Computed values

HSE predicts that GaAl7P2As6 (Pm) ((100)-plane biaxial strain: +1%) has a cell volume per atom of 22.5 A^3/atom.
GGA-PBEsol gives B7As3Sb4 (R3) a computed band gap E_g of 0.86 eV.
PBEsol+D3(BJ) predicts that AuS (Fm-3m) has a formation energy per atom of 0.02 eV atom⁻¹.
PET-OMat-S (machine-learned potential) gives Ag2SnSbSe4 (P2/m) a formation energy per atom of -0.23 eV atom⁻¹.